Simulation summary

We ran r2SCAN+rVV10 on AgAuS (P21/m) (-2% biaxial strain in the (100) plane) and found that its mean atomic volume is 21.7 Å3/atom.
We ran DFT-PBEsol on the niobium molybdenum ruthenium carbide NbMoRuC (P$\bar{6}$m2) (remark: without LO-TO splitting) and found that its maximum zone-center phonon frequency (no LO-TO splitting) is 671 cm⁻¹.
We ran rigid-ion Morse (force field) on MgZnO2 (P3m1) (-1% biaxial strain in the (0001) plane) and found that its mean atomic volume is 11.8 Å3/atom.
When CaCu$_2$ intermetallic (Imma) (lattice fixed to that of CaAu$_2$) is calculated with DFT-r2SCAN (remark: without LO-TO splitting), the maximum zone-center phonon frequency (no LO-TO splitting) is 181 cm⁻¹.
When Ir2CuPtAl4 (C222) is calculated with HISS, the mean atomic volume is 13.6 Å3/atom.
When the rubidium thallium iodide Rb$_2$TlI$_3$ (Immm) (-1.5% (001) biaxial strain) is calculated with HISS+SOC, the computed E$_g$ is 3.75 eV.
We ran evGW0@PBEsol on ordered Mg$_{0.5}$Cd$_{0.5}$S$_{0.5}$Te$_{0.5}$ (R3m) and found that its computed smallest valence-to-conduction band gap at the same k-point is 1.753 eV.
We ran r2SCAN+D3(BJ) on HfSn$_3$SSe$_7$ (P3m1) (-1.2% (0001) biaxial strain) and found that its softest optical mode frequency at q = 0 (negative if unstable) is 14.52 cm⁻¹.
We ran DFT-PBEsol on the strontium cadmium oxide SrCd$_2$O$_3$ (Cmmm) (lattice fixed to that of SrCu$_2$O$_3$) and found that its DOS within ~0.2 eV of E$_F$ is 0.262 states/eV per atom.
When Ga5AlN5As (P3m1) is calculated with DFT-r2SCAN, the a is 3.288 angstrom, the unit-cell parameter c is 16.46 angstrom, the crystal density is 5.609 g/cm³ and the mean nearest-neighbour (NN) spacing is 1.974 angstrom.
When NaCaLaF6 (P3) (-3% biaxial strain in the (0001) plane, other dimensions held) is calculated with DFT-r2SCAN, the ε$_s$ is 8.0.
We ran WC on Zr$_2$FeZn intermetallic (P4/mmm) and found that its magnetic moment is 0.11 μB/atom.
We ran r2SCAN+D4 on Ba2ZnH6 (P-3m1) (+1.2% biaxial strain in the (0001) plane) and found that its mean atomic volume is 13.4 Å3/atom.
When Rh$_5$Sn intermetallic (Cmmm) is calculated with r2SCAN+SOC, the enthalpy of formation is -0.15 eV atom⁻¹.
We ran DFT-PBEsol on MgZr$_6$Sn intermetallic (P$\bar{6}$m2) and found that its enthalpy of formation is -0.22 eV atom⁻¹.
When the titanium boride TiB (Pnma) is calculated with DFT-r2SCAN, the DOS within ~0.4 eV of E$_F$ is 0.491 states/eV per atom, the isotropic shear modulus μ (Hill approximation) is 201.0 GPa, the E$_{Hill}$ is 459.7 GPa, the ν$_{VRH}$ is 0.143, the longitudinal wave speed c$_L$ in a polycrystal is 10.26 km/s and the aggregate shear-wave velocity V$_S$ is 6.622 km/s. Experimentally, it has a Young's modulus of 467 GPa (whisker).
We ran DFT-HSE06 on CaCuSb (P63/mmc) and found that its enthalpy of formation is -0.81 eV atom⁻¹.
We ran AM05 on the calcium lanthanum telluride CaLa$_2$Te$_3$ (P$\bar{3}$m1) and found that its mean atomic volume is 32.6 Å3/atom.
We ran DFT-HSE06 on Nb$_3$Fe intermetallic (Fm$\bar{3}$m) and found that its computed E$_g$ is 0.00 eV.
When Mg4SnSb (P4/mmm) is calculated with DFT-PBEsol, the enthalpy of formation is -0.21 eV atom⁻¹.
When MnIrCo4 (F-43m) is calculated with DFT-r2SCAN, the crystal density is 11.11 g/cm³, the mean nearest-neighbour (NN) spacing is 2.454 angstrom, the a is 6.609 angstrom and the mean distance between the manganese site and the 16 closest atoms is 2.768 angstrom.
We ran DFT-PBEsol on BaAl2O4 (C2) (-1.2% uniaxial strain along [001]) and found that its strain energy per atom is 0.765 meV atom⁻¹ and its uniaxial normal stress (compression negative) is -1.441 GPa.
We ran DFT (LDA) on the lead germanide PbGe$_7$ (P$\bar{4}$m2) and found that its computed E$_g$ is 0.00 eV.
When the strontium cobalt silicide SrCoSi (P4/nmm) is calculated with MACE-MPA-0 (machine-learned potential), the softest optical mode frequency at q = 0 (negative if unstable) is 84.41 cm⁻¹.
We ran DFT-r2SCAN on the beryllium cadmium zinc sulfide BeCd$_2$ZnS$_4$ (R3m) and found that its enthalpy of formation is -0.87 eV atom⁻¹.
When Mo2MnVPt4 (Cmmm, no. 65) is calculated with PET-OMat-S (machine-learned potential) (remark: without LO-TO splitting), the maximum zone-center phonon frequency (no LO-TO splitting) is 233 cm⁻¹.
When the lutetium scandium nitride LuSc$_2$N (R$\bar{3}$m) is calculated with DFT-HSE06, the softest optical mode frequency at q = 0 (negative if unstable) is 48.67 cm⁻¹.
We ran DFT-r2SCAN on CoNiAgCu intermetallic (Pmm2) and found that its enthalpy of formation is 0.27 eV atom⁻¹.
We ran DFT-r2SCAN on Sc2Zn4AlGa3 (C222) and found that its softest optical mode frequency at q = 0 (negative if unstable) is 28.39 cm⁻¹.
When TiAgZn intermetallic (P$\bar{6}$m2) is calculated with DFT-PBEsol (remark: without LO-TO splitting), the maximum zone-center phonon frequency (no LO-TO splitting) is 211 cm⁻¹.
We ran DFT-PBEsol on the rubidium sodium gold arsenide RbNaAuAs (Ama2) and found that its enthalpy of formation is -0.41 eV atom⁻¹.
We ran DFT-PBEsol on Ti3Ta2NbMn3Ru3 (Cmm2) and found that its mean atomic volume is 14.0 Å3/atom.